First-principles data

When a Na-for-Sr substitution in SrCd2As2 (space group P-3m1, No. 164) (at a (0001) biaxial strain of +1.2% (ordered structure's axes), site fraction 1/6) is calculated with GGA-PBEsol (remark: doubtful), the substitution energy is 2.15 eV.

We ran r2SCAN+rVV10 on a Li-for-Cd substitution in CdB4Sn (space group Pmmm, No. 47) (substitution level 1/4) (remark: doubtful: it includes the strain energy of another functional's geometry) and found that its substitution energy is -1.76 eV.

When the (110) surface of AgCd (space group Pm-3m) (9.4 Å film) is calculated with PW91, the work function is 4.17 eV.

When an ultrathin sheet of HfTaSe4 (space group P2/m, No. 10) (2 layers thick) is calculated with vdW-DF-cx, the density of states within about 0.2 eV of the Fermi level is 0.384 states/eV per atom.

We ran MACE-MPA-0+D3(BJ) (machine-learned potential) on a sheet of 1T-SnSe2 (space group P-3m1) (1 layer) and found that its formation energy is -0.31 eV/atom.

When RuMo(11-20) (space group R-3m, No. 166) (film thickness 5.5 Å) is calculated with GGA-PBEsol, the density of states within about 0.2 eV of the Fermi level is 1.318 states/eV per atom.

When the (100) surface of TaWN2 (space group Imm2) (4.3 Å film) is calculated with GGA-PBEsol, the surface energy is 2.94 J/m2.

When In2Al8P5SbAs4 (space group Cm) is calculated with GGA-PBEsol, the hole mass (harmonic mean over directions) is 0.344 m_e and the energy of mixing from In2Al8P5Sb5 and In2Al8P5As5 in the Cm structure is 5.242 meV/atom.

We ran SevenNet-l3i5 (machine-learned potential) on the (11-20) surface of rosiaite (lead metaantimonate) (film thickness 8.1 Å) and found that its surface energy is 0.94 J/m2.

When Na substituting for Ca in Ca2SiCO6 (space group R32) (12.5% Na) is calculated with GGA-PBE, the net spin moment of the cell is 0.998 μB and the largest spin moment on one atom is 0.098 μB.

When ZrTiNi8As4 (space group Cmmm) is calculated with GGA-PBE (remark: doubtful: it includes the strain energy of another functional's geometry), the energy of mixing from ZrNi4As2 and TiNi4As2 in the P42/mnm structure is -1.750 meV/atom.

We ran GGA-PBE on MnFeGe4(100) (space group I422, No. 97) (film thickness 8.9 Å) and found that its density of states within about 0.2 eV of the Fermi level is 0.717 states/eV per atom, its spin polarisation near the Fermi level is -22.45 % and its largest spin moment on one atom is 2.638 μB.

When fluorite-type PtSn2(111) (film thickness 7.6 Å) is calculated with PET-OMAD-S (machine-learned potential), the surface energy is 0.62 J/m2.

When Ti2Mo2CN (space group I-4m2) is calculated with PET-OMat-S (machine-learned potential), the elastic constant C44 is 62.35 GPa, the Poisson's ratio (Hill average) is 0.315, the longitudinal speed of sound in a polycrystal is 6.646 km/s, the transverse speed of sound in a polycrystal is 3.454 km/s and the elastic Debye temperature is 492.4 K.

We ran r²SCAN on GaAl4As5(010) (space group Cm, No. 8) (film thickness 6.0 Å) and found that its mean distance to the nearest neighbour is 2.436 Å, its distance between the film's outermost nuclei is 4.475 Å and its shortest distance between two atoms is 2.417 Å.

When Nb substituting for Hf in a sheet of HfSeTe (8.33% Nb) is calculated with GGA-PBEsol, the density of states within about 0.4 eV of the Fermi level is 0.297 states/eV per atom.

When a neutral Se-on-S antisite (site 3 of 3) in HfZrS3Se (space group Pm) (24-atom cell) is calculated with PBE+D3(BJ), the mean outward shift of the defect site's first shell of neighbours is 0.028 Å and the largest shift of a host atom is 0.033 Å.

When Ni3Ga(111) (space group Pm-3m, No. 221) (film thickness 6.1 Å) is calculated with GGA-PBEsol, the work function is 4.94 eV.

We ran GGA-PBEsol on a neutral C vacancy (site 1 of 2) in tin monocarbide (space group P63mc, No. 186) (supercell size: 32 atoms) and found that its mean outward shift of the defect site's first shell of neighbours is -0.064 Å and its largest shift of a host atom is 0.107 Å.

When InGa3P4 (space group Cm, No. 8) is calculated with GGA-PBE, the hole mass (harmonic mean over directions) is 0.214 m_e.

When YScInN3(010) (space group Imm2, No. 44) (film thickness 7.0 Å) is calculated with r²SCAN, the surface energy is 1.10 J/m2.

When CoNiCu (space group Imm2, No. 44) is calculated with GGA-PBEsol, the formation energy is 0.09 eV/atom.

When neutral H in an interstitial position in Na5Cl4Br (space group R-3m, No. 166) (supercell size: 30 atoms) is calculated with GGA-PBEsol, the net spin moment of the cell is 1 μB.

We ran GGA-PBEsol on zinc tungsten oxide(001) (space group P2/c, No. 13) (film thickness 5.0 Å) and found that its electron affinity is 4.34 eV.